Calculated properties

crystal & symmetry & case & method & remark & result \\
\hline
zinc-blende GaP & F-43m & O on P's site next to a vacancy of Ga, in its lowest form at each charge & DD-r2SCAN & not checked against measurements & lowest principal value of the elastic dipole (positive if it expands the crystal) (charge 0) -16.9 eV; middle principal value of the elastic dipole (positive if it expands the crystal) (charge 0) -16.9 eV; highest principal value of the elastic dipole (positive if it expands the crystal) (charge 0) -1.0 eV \\
SiCl3CH3_ads on copper (111) & - & - & rev-vdW-DF2 & this method missed its lab check on binding energies & harmonic free energy of adsorption at 10 Pa (200 °C) 0.79 eV; harmonic free energy of adsorption at 10 Pa (300 °C) 1.03 eV; harmonic free energy of adsorption at 10 Pa (400 °C) 1.26 eV \\